Computed values

Task: estimate the PBEsol result for intermetallic TaCr4Al3 (P4/mmm).
Answer: transverse sound velocity vt of the polycrystalline aggregate 3.697 km/s and elastic-constant Debye temperature TD 507.9 K

Task: estimate the PBEsol result for intermetallic VFeNi4 (Cmmm) (at the lattice parameters of VFePd4) (remark: doubtful).
Answer: transverse sound velocity vt of the polycrystalline aggregate 2.431 km/s and elastic-constant Debye temperature TD 330.2 K

Q: What does rVV10 give for intermetallic Co3AuAl4 (P3m1)?
A: The transverse sound velocity vt of the polycrystalline aggregate is 2.279 km/s and the elastic-constant Debye temperature TD is 315.9 K.

Task: estimate the LDA result for intermetallic Sc2CoAl (P4/mmm).
Answer: transverse sound velocity vt of the polycrystalline aggregate 3.080 km/s and elastic-constant Debye temperature TD 406.0 K

Task: estimate the r²SCAN result for intermetallic Nb4ZrFe5 (P4/mmm) (at 6 GPa).
Answer: transverse sound velocity vt of the polycrystalline aggregate 2.812 km/s and elastic-constant Debye temperature TD 386.0 K

Q: What does GAM give for FrAg2CuSe2 (C2/m)?
A: The transverse sound velocity vt of the polycrystalline aggregate is 1.140 km/s and the elastic-constant Debye temperature TD is 113.6 K.

Q: What does PET-OMat-S (machine-learned potential) give for Mg4SSe2Te (Aem2)?
A: The transverse sound velocity vt of the polycrystalline aggregate is 2.268 km/s and the elastic-constant Debye temperature TD is 250.7 K.

Q: What does MACE-MPA-0 (machine-learned potential) give for Cs4Pd2Te3Se (Cmc21) (Cm atomic arrangement with 50% mixed pairs)?
A: The transverse sound velocity vt of the polycrystalline aggregate is 1.073 km/s and the elastic-constant Debye temperature TD is 106.7 K.

Task: estimate the PBEsol result for K2Ga2IBr5 (P1).
Answer: transverse sound velocity vt of the polycrystalline aggregate 1.165 km/s and elastic-constant Debye temperature TD 121.5 K

Q: What does PBEsol give for intermetallic NiAg7 (Fm-3m)?
A: The transverse sound velocity vt of the polycrystalline aggregate is 1.943 km/s and the elastic-constant Debye temperature TD is 259.1 K.

Task: estimate the PBEsol result for Al4GaSb5 (I-4).
Answer: transverse sound velocity vt of the polycrystalline aggregate 2.555 km/s and elastic-constant Debye temperature TD 274.9 K

Q: What does PBEsol give for the calcium zinc oxide CaZn2O3 (Immm) (at the lattice parameters of SrZn2O3)?
A: The transverse sound velocity vt of the polycrystalline aggregate is 2.724 km/s and the elastic-constant Debye temperature TD is 395.7 K.